Ag-Cu-Sn compound Ag2CuSn (space group P3m1, trigonal) by MACE-MPA-0 (machine-learned potential) → lowest optical phonon at the zone centre (negative if imaginary) 15.12 cm⁻¹
platinum cobalt vanadium silicide (PtCo3V2Si2) (space group Pm, monoclinic) by PET-OMat-S (machine-learned potential) → lowest optical phonon at the zone centre (negative if imaginary) 72.33 cm⁻¹